First-principles data

wurtzite zinc monosulfide, biaxial ε∥ = -0.75%, (10-10) plane
functional: Stillinger-Weber (force field)
strain energy: 0.718 meV atom⁻¹
mean biaxial stress (tension positive): -0.780 GPa

rutile GeO2 (P42/mnm), +0.75% uniaxial strain along [001]
functional: PBEsol
strain energy: 0.644 meV atom⁻¹
uniaxial tensile stress (negative in compression): 3.020 GPa